Calculated properties

Interstitial N in gallium antimonide was studied in DD-RSH-CAM (remark: a further charge may be stable; a lower state may be missing; this method missed its lab check), where its most positive stable charge state equals 0.00 e and its lowest value of q among the stable charge states equals -1 e.
Within r2SCAN, polar orthorhombic (Pca21) ZrO2 with Al on 6.25% of the cation sites and compensating vacancies on 1.56% of the O sites ((001) film at 0% biaxial strain, one quasi-random Zr30Al2O63 cell, single domain, axis 1 the long one and 3 along the polarization as counted from fluorite) (remark: not checked against measurements) is found to have a piezoelectric stress constant e33 of -1.01 C/m², a piezoelectric stress constant e31 of -1.18 C/m², a piezoelectric stress constant e32 of -1.82 C/m², a piezoelectric stress constant e15 of -0.16 C/m² and a piezoelectric stress constant e24 of 1.10 C/m².
Within PBE0-D3(BJ)//ωB97X-D3(BJ), dissociative ionization of gaseous GaFI2 into GaI2 + F⁺ + 2 e⁻ by electron impact (remark: not checked against measurements) is found to have a thermodynamic threshold energy at 0 K of 22.29 eV.
Within r2SCAN+rVV10, the etch step (*N)2SiF2 + HF(g) → (*N)SiF3 + *NH (HF breaking the Si-N back bond, with a neighbouring group of the surface as the proton's relay; once the site has reacted with 1 HF; the site also has a dative bond to *NH) on amorphous Si3N4 with NH2 and NH surface densities of 4.3 and 4.3 nm⁻² (at the Si that starts bonded to F at 1.64, F at 1.68, N at 1.86, N at 1.96 and N at 1.97 Å, whose 1.86 Å bond breaks, 1.16 nm² cell) (remark: one patch of a glass that a learned potential made; one site of one small amorphous model; the surface is metastable, as it has a lower form) is found to have a Si-F distance at the transition state (a bond that the reaction forms) of 3.89 Å, a N-H distance at the transition state (a bond that the reaction forms, shorter of two) of 1.51 Å, a N-H distance at the transition state (a bond that the reaction forms, longer of two) of 1.83 Å, a scissile F–H bond length in the transition structure of 1.01 angstrom, a scissile N–H bond length in the transition structure of 1.02 angstrom and a scissile Si–N bond length in the transition structure of 2.86 angstrom.
the gas-phase ion-pair formation e⁻ + HfCpBr2 → HfBr2⁺ + Cp⁻ + e⁻ was studied in r2SCAN-D4//ωB97X-D3(BJ) (remark: not checked against measurements), where its thermodynamic threshold energy at 0 K equals 10.27 eV.
Within r2SCAN, a Hf vacancy paired with interstitial H in hafnium orthosilicate (I41/amd, no. 141) (minimum-energy configuration at every charge state) (remark: not checked against measurements) is found to have a P_min (q = -3, EF at VBM), lowest principal value of the elastic dipole tensor Pij (P > 0 for expansion) of 9.8 eV, an intermediate principal value of the elastic dipole tensor (positive = expansive) for charge state -3, Fermi level at the VBM of 11.7 eV and a P1 in the -3 charge state for EF = Ev (elastic dipole principal values ordered P1 ≥ P2 ≥ P3, positive for dilatation of the crystal) of 20.8 eV.
the reactant complex of the gas-phase reaction Al(CH3CH(CH3)O)(CH3)2 + SiH(NH2)3 → AlH(CH3CH(CH3)O)(CH3) + Si(CH3)(NH2)3 (singlet; second reactant: a molecular model of a hydride on nitride; surface modeled: silicon nitride) was studied in ωB97M-V//ωB97X-D3(BJ) (remark: not checked against measurements), where its enthalpy relative to the separated reactants at 298 K equals -109.8 kJ/mol.
Within LAK, phi-AgIn2 (I4/mcm) (remark: not checked against measurements) is found to have a ballistic-limit conductance per cross-sectional area, current crossing the (001) plane of 0.827 ×10¹⁵ S/m², a ballistic-limit conductance per cross-sectional area, current crossing the (100) plane of 0.798 ×10¹⁵ S/m², a ballistic-limit conductance per cross-sectional area, current crossing the (110) plane of 0.732 ×10¹⁵ S/m², a ballistic-limit conductance per cross-sectional area, current crossing the (101) plane of 0.780 ×10¹⁵ S/m², a ballistic-limit conductance per cross-sectional area, current crossing the (111) plane of 0.794 ×10¹⁵ S/m² and an average Sharvin conductance per unit area over all plane orientations of 0.787 ×10¹⁵ S/m².
Within r2SCAN + spin-orbit coupling, rock-salt ZrN (Fm-3m) (r2SCAN structure) is found to have an average Fermi velocity of 10.8 ×10⁵ m/s.
Adsorbed Cl* on the (110) facet of molybdenum (Im-3m, no. 229) (unreconstructed vicinal (5 4 -1) surface, steps along [1-11], terrace width 11.5 Å, one Cl per 8.1 Å of step length, Cl at a step site, bound to 2 step-edge Mo) was studied in RPBE on rescaled PBEsol geometries (remark: not checked against measurements), where its energy relative to the most stable terrace site equals -0.46 eV.
Within ωB97M-V//r2SCAN+rVV10, an inhibitor layer of benzotriazole (bound by benzotriazole + OH* → C6H4N3* + H2O) on amorphous SiO2 with 4.1 OH per nm² (1.45 nm² cell) (remark: r2SCAN+rVV10 missed its lab check on layers' densities and losses; one patch of a glass that a learned potential made; the full layer is unfavourable at 200 °C and 100 Pa; the slab has a lower form) is found to have a maximum coverage before sites run out or added molecules gain over 0.6 eV less than the first of 2.8 molecules per nm².
Within r2SCAN, a Ga atom (bonded to 4 O; 3.46 Å from the defect) at an O vacancy (charge +2; the missing O was bonded to 2 In and 1 Ga; nearest metals In at 2.2 Å, In at 2.2 Å, Ga at 2.3 Å, Ga at 3.5 Å and Ga at 3.5 Å) in amorphous InGaO_x (In/Ga = 1/1) (remark: not checked against measurements; a learned potential made the glass; without the cell's charged background, about 0.2 eV higher per unit of positive charge; with the core hole its sign may differ) is found to have a Ga 1s binding energy shift in the initial-state approximation, relative to the Ga mean in the pristine film of 0.25 eV and an initial-state Ga 1s core-level binding energy shift relative to the same atom in the defect-free structure of 0.08 eV.